DFT results

[r2SCAN meta-GGA] indium oxide (Ia-3), bixbyite-type structure, in shear on (011) along [1-11], other stresses relaxed: strain energy (at 21% shear strain) = 110.5 meV/atom, strain energy (at 24.5% shear strain) = 146.0 meV/atom, strain energy (at 28% shear strain) = 181.4 meV/atom
[r2SCAN meta-GGA] tantalum trialuminide (I4/mmm), D022 structure, in compression along [001], other stresses relaxed: strain energy (at 0.8% compressive strain) = 0.9 meV/atom, strain energy (at 2% compressive strain) = 5.7 meV/atom, strain energy (at 4% compressive strain) = 23.2 meV/atom, strain energy (at 6% compressive strain) = 53.3 meV/atom, strain energy (at 8% compressive strain) = 96.2 meV/atom, strain energy (at 10% compressive strain) = 151.7 meV/atom
[r2SCAN meta-GGA] silicon carbide (F-43m), in compression along [100], other stresses relaxed: strain energy (at 0.8% compressive strain) = 0.7 meV/atom, strain energy (at 2% compressive strain) = 4.5 meV/atom, strain energy (at 4% compressive strain) = 17.5 meV/atom, strain energy (at 6% compressive strain) = 38.7 meV/atom, strain energy (at 8% compressive strain) = 67.4 meV/atom, strain energy (at 10% compressive strain) = 103.2 meV/atom
[r2SCAN meta-GGA] indium phosphide (F-43m), ordered alloy formed by replacing 1 out of every 8 P atoms with C, neutral In8P7C cell of symmetry F-43m, in shear on (111) along [11-2], other stresses relaxed: strain energy (at 21% shear strain) = 65.1 meV/atom, strain energy (at 24.5% shear strain) = 85.7 meV/atom, strain energy (at 28% shear strain) = 107.8 meV/atom, strain energy (at 31.5% shear strain) = 131.2 meV/atom, strain energy (at 35% shear strain) = 155.3 meV/atom, strain energy (at 36.8% shear strain) = 167.6 meV/atom